Simulation summary

Rb2NiH4, thin (100)-oriented layer, ≈9-Å-thick layer with the outermost H substituted by F, indices in the ordered crystal's lattice basis by r²SCAN => EA 2.5 eV
(010) MgHgZnS3 surface (Imm2), 8.0 Å thick film by HSE06 => EA 3.8 eV
Ga2SeS (R3m), sheet, 3 layers by PBEsol+D3(BJ)+SOC (remark: doubtful) => EA 3.7 eV
(001) KMnO4 surface (Pnma), 7.4 Å thick film by HSE06 => EA 5.1 eV
AgOF (C2/m), (010) surface, 4.8 Å film by r²SCAN => EA 5.5 eV
(001) IrSbTe surface (P213), 12.8 Å thick film by LDA => EA 4.7 eV
(10-10) β1-K2UF6 surface, 11.3 Å thick film by HISS => EA 0.9 eV
(100) Zn6S5Se surface (C2), 17.2 Å thick film by r²SCAN => EA 3.5 eV
(100) RbCl3 surface (P-1), 16.5 Å thick film by EV93 => EA 4.2 eV
(11-20) Li2Nb2Se3S surface (P3m1), 8.6 Å thick film by HSE06 => EA 4.2 eV
(010) BaZnO2 surface (Pna21), 11.0 Å thick film by HSE12 => EA 0.9 eV
Rb3LaCl6 (C2/m), (010) surface, 16.0 Å film by PBEsol => EA 2.3 eV
(100) Cs2ZnSnTe4 surface (I-42m), 4.5 Å thick film by HSE12s+SOC => EA 3.3 eV
(11-20) In5N3P2 surface (R3m), 5.6 Å thick film by r2SCAN+D3(BJ)-ATM => EA 4.5 eV
SnO (Pca21), isolated sheet, layer number N = 1 by vdW-DF => EA 2.3 eV [experiment: SnO (P4/nmm): electron affinity 3.8 eV (printed film about 4 nm thick, UPS)]
(100) LaYbO3 perovskite surface, 6.0 Å thick film by r²SCAN (remark: 4f levels left out) => EA 2.1 eV
KCuTe (P63/mmc), (11-20) surface, 8.8 Å film by PBEsol => EA 2.5 eV
(110) CaMgF4 surface (C2/c), 9.6 Å thick film by r²SCAN => EA 0.6 eV
SiS (Cmc21), isolated sheet, 4 layers thick by rVV10 (remark: doubtful: the cells may differ in a second way, such as a distortion that only some of them made, so their differences needn't come from the stated change) => EA 4.8 eV
(100) RbTl2F7 surface (Cmmm), 13.8 Å thick film by PBEsol => EA 6.5 eV
CoPSe (P21/c), (100) surface, 16.6 Å film by BEEF-vdW => EA 4.9 eV
(010) SrLaAuSTe2 surface (Cmcm), 7.2 Å thick film by HSE06 => EA 2.9 eV
(11-20) Cr2InCl6 surface (P-31m), 12.4 Å thick film by r²SCAN => EA 5.6 eV
(001) CrSbS3 surface (Pnma), 18.8 Å thick film by r²SCAN => EA 4.3 eV